r2SCAN+rVV10 gives the reaction Mg-O-H* + SiH3(NiPr2) → Mg-O-SiH3* + HNiPr2 (next cycle's ligand exchange; following O-H* + MgCp2 → O-Mg(C5H5)* + CpH and then O-Mg(C5H5)* + H2O → O-Mg(OH)* + CpH; the grafted Mg is bonded to two O and one OH of the surface) on α-cristobalite SiO2(101) with 4.9 single silanols per nm² (1.63 nm² cell) (remark: not checked against measurements; includes a rearrangement of the surface; the reference surface relaxed to a lower form; the starting fragment isn't quite the equation's; the surface rearranged as it relaxed) a reactant E_ad (negative for exothermic adsorption) of -1.10 eV.